First-principles data

Compound & System & Theory & Remark & Result \\
\hline
gaseous PdF4 & name: palladium tetrafluoride & ωB97M-V//ωB97X-D3(BJ) & - & negative-ion energy change on relaxing from the neutral's geometry -0.48 eV \\
gaseous TiH4 & name: titanium tetrahydride & ωB97M-V//ωB97X-D3(BJ) & - & negative-ion energy change on relaxing from the neutral's geometry -0.28 eV \\
gaseous V(OH)2 & name: dihydroxovanadium & ωB97M-V//ωB97X-D3(BJ) & a ground state's spin is unsure; spin-contaminated & negative-ion energy change on relaxing from the neutral's geometry -0.01 eV \\
gaseous Zr(NEt2)2 & name: bis(diethylamido)zirconium & ωB97M-V//ωB97X-D3(BJ) & a ground state's spin is unsure; spin-contaminated & negative-ion energy change on relaxing from the neutral's geometry -0.10 eV \\
gaseous RhI4 & name: rhodium tetraiodide & ωB97M-V//ωB97X-D3(BJ) & a ground state's spin is unsure & negative-ion energy change on relaxing from the neutral's geometry -0.31 eV \\
gaseous RuOI & name: iodooxoruthenium & ωB97M-V//ωB97X-D3(BJ) & a ground state's spin is unsure & negative-ion energy change on relaxing from the neutral's geometry -0.39 eV \\
gaseous Sc(OH) & name: hydroxoscandium & ωB97M-V//ωB97X-D3(BJ) & spin-contaminated & negative-ion energy change on relaxing from the neutral's geometry -0.12 eV \\
gaseous NHF & name: fluorohydridonitrogen & ωB97M-V//ωB97X-D3(BJ) & - & anion relaxation energy, E(relaxed) − E(at neutral geometry), for an anion in loosely bound fragments -0.62 eV \\
gaseous AgF2 & name: silver difluoride & ωB97M-V//ωB97X-D3(BJ) & - & negative-ion energy change on relaxing from the neutral's geometry -0.24 eV \\
gaseous Cu(OAc)2 & name: bis(acetato)copper & ωB97M-V//ωB97X-D3(BJ) & - & anion relaxation energy, E(rearranged minimum) − E(neutral geometry) -1.40 eV \\
gaseous NiBr(NH2) & name: amidobromonickel & ωB97M-V//ωB97X-D3(BJ) & - & negative-ion energy change on relaxing from the neutral's geometry -0.02 eV \\
gaseous FeOF & name: fluorooxoiron & ωB97M-V//ωB97X-D3(BJ) & a ground state's spin is unsure & negative-ion energy change on relaxing from the neutral's geometry -0.07 eV \\
gaseous Ru(OH)3 & name: trihydroxoruthenium & ωB97M-V//ωB97X-D3(BJ) & a ground state's spin is unsure & negative-ion energy change on relaxing from the neutral's geometry -0.16 eV \\
gaseous AsClBr & name: bromochloroarsenic & ωB97M-V//ωB97X-D3(BJ) & a ground state's spin is unsure & negative-ion energy change on relaxing from the neutral's geometry -0.20 eV \\
gaseous IrCl3(OH) & name: trichloro(hydroxo)iridium & ωB97M-V//ωB97X-D3(BJ) & - & negative-ion energy change on relaxing from the neutral's geometry -0.19 eV \\
gaseous MoCp(CO)3 & name: tricarbonyl(cyclopentadienyl)molybdenum & ωB97M-V//ωB97X-D3(BJ) & - & negative-ion energy change on relaxing from the neutral's geometry -0.30 eV \\